Simulation summary

Formula & Space group & Case & Functional & Cl–O distance in the lowest-energy configuration found [angstrom] \\
\hline
Ru & P63/mmc & Cl-O pair (Cl off-centre on a vacant Ru site and interstitial O), 96-site supercell & DFT (r2SCAN) & 2.18 \\